ZnAlPS (R3m, rhombohedral) by mTASK → directionally averaged hole effective mass (harmonic mean) 0.427 mₑ
USb2O6 (C2/m), sheet, 2 layers by DFT-LDA → directionally averaged hole effective mass (harmonic mean) 1.702 mₑ
Na3Ba3AsSb2 (P-62m) by GGA-PBEsol → directionally averaged hole effective mass (harmonic mean) 0.236 mₑ
CoO8Cl2 (R-3), sheet, 1 layer by HSE → directionally averaged hole effective mass (harmonic mean) 3.762 mₑ, largest atomic spin magnetic moment 2.718 μ_B
NaLiTa2S4 (P-3m1, trigonal) by mBEEF → directionally averaged hole effective mass (harmonic mean) 0.619 mₑ
KLiPdCl6 (P312, trigonal) by rSCAN → directionally averaged hole effective mass (harmonic mean) 4.408 mₑ
Bi4TeSe3S2 (Cm, monoclinic) by DFT-LDA → directionally averaged hole effective mass (harmonic mean) 0.303 mₑ
KLaSSe (R3m, rhombohedral) by r²SCAN → directionally averaged hole effective mass (harmonic mean) 0.800 mₑ
Sn4CdHg3Se8 (R3m, rhombohedral) by DFT-LDA (remark: doubtful) → directionally averaged hole effective mass (harmonic mean) 0.664 mₑ
Ba2PbSrO4 (Cmmm) by GGA-PBEsol (remark: doubtful) → directionally averaged hole effective mass (harmonic mean) 0.937 mₑ
Sc4GeO8 (C2/m, monoclinic) by DFT-LDA (remark: doubtful) → directionally averaged hole effective mass (harmonic mean) 6.840 mₑ
SrGeF6 (R-3m) by r²SCAN → directionally averaged hole effective mass (harmonic mean) 2.744 mₑ
RbK5As2 (P3m1, trigonal) by HSE (remark: doubtful) → directionally averaged hole effective mass (harmonic mean) 1.775 mₑ
BaScCuSe3 (P21/m, monoclinic) by r²SCAN → directionally averaged hole effective mass (harmonic mean) 0.732 mₑ
Nb2Ir2GaBi (I-42d) by r2SCAN+rVV10 (remark: doubtful) → directionally averaged hole effective mass (harmonic mean) 0.525 mₑ
CsAu2As (Cmcm, orthorhombic) by GGA-PBEsol → directionally averaged hole effective mass (harmonic mean) 0.576 mₑ, Γ-point frequency of the computational cell's topmost phonon branch 271.7 cm⁻¹
Na3LiO4 (Cm, monoclinic) by GGA-PBEsol (remark: doubtful) → directionally averaged hole effective mass (harmonic mean) 3.742 mₑ
ZnCd3Ge4N8 (P1, triclinic) by r²SCAN (remark: doubtful) → directionally averaged hole effective mass (harmonic mean) 1.292 mₑ
Na3Sr3AsPSb (P-6) by GGA-PBEsol → directionally averaged hole effective mass (harmonic mean) 0.320 mₑ, formation energy referenced to the P-62m phases of Na3Sr3P2Sb and Na3Sr3As2Sb 0.718 meV/atom
MgCd2Zn5O8 (Pm, monoclinic) by GGA-PBEsol → directionally averaged hole effective mass (harmonic mean) 0.362 mₑ, formation energy referenced to the Pm phases of Mg3Zn5O8 and Cd3Zn5O8 -6.539 meV/atom
SnSi5N8 (Pm) by PBEsol+D3(BJ) → directionally averaged hole effective mass (harmonic mean) 1.614 mₑ, formation energy referenced to the P63/m phases of Si3N4 and Sn3N4 90.31 meV/atom
Cd4HfSn3O12 (P-1, triclinic) by GGA-PBEsol → directionally averaged hole effective mass (harmonic mean) 2.228 mₑ, formation energy referenced to the Pnma phases of CdSnO3 and CdHfO3 -3.166 meV/atom
RbKCa2Sb2 (P4mm, tetragonal) by r²SCAN → directionally averaged hole effective mass (harmonic mean) 2.737 mₑ
Cd4ZnTe5 (Cm, monoclinic) by rev-vdW-DF2 → directionally averaged hole effective mass (harmonic mean) 0.133 mₑ